First-principles data

- CaAg2Ge2 (I4/mmm, no. 139): r²SCAN percent change in lattice parameter a per 1% change in volume 0.39, linear strain along c (%) per 1% increase in volume 0.21
- Ca3AsP (P2_1/c, no. 14): r2SCAN + spin-orbit coupling (remark: The undoped crystal's own electrons and holes change the coefficient by 10 μV/K or more up to 10¹⁸ per cm³ at 900 K, and the second set's often at heavier doping and lower temperature too. Those values hang on the gap, and on giving electrons and holes the same relaxation time. r2SCAN usually makes a gap too narrow. HSE06 gives these bands a gap of 1.48 eV) intrinsic carrier conc. (T = 600 K) 8.2e+14 cm⁻³, intrinsic carrier conc. (T = 900 K) 1.3e+17 cm⁻³
- La4Cu4O4Se3S (P4mm): r²SCAN maximum e33 over all directions 0.10 C m⁻², maximum longitudinal piezoelectric strain coefficient 1.1 pC/N, maximum shear piezoelectric coefficient d 2.4 pC/N, hydrostatic charge coefficient dh (absolute value) 0.7 pC/N, largest longitudinal piezoelectric voltage constant 6.6 mV m/N, max. coupling kt² 0.0 %
- brannerite-type MgV2O6, p-type transport: HSE06 + spin-orbit coupling peak τ-scaled power factor σS²/τ at 300 K 24 ×10¹⁰ W/(m K² s), peak τ-scaled power factor σS²/τ at 600 K 45 ×10¹⁰ W/(m K² s), peak τ-scaled power factor σS²/τ at 900 K 53 ×10¹⁰ W/(m K² s)